Simulation summary

Calculations on orthorhombic TaIrCu2Ni2 [Imm2] with r2SCAN yield a mean separation ⟨d⟩ between nickel and its 6 closest neighbors of 2.353 angstrom.

Calculations on monoclinic RhMnNi2Se8 [C2/m] with r2SCAN+rVV10 (remark: not the ground state) yield a mean separation ⟨d⟩ between nickel and its 6 closest neighbors of 2.395 angstrom and a mean separation ⟨d⟩ between manganese and its 6 closest neighbors of 2.475 angstrom.